| compound | space group | system | method | remark | highest Γ-point phonon frequency [cm^-1] |
|---|---|---|---|---|---|
| BaSr5Si2O10 | Fmm2 | -1.2% biaxial strain in the (001) plane | DFT-PBEsol | without LO-TO splitting | 923 |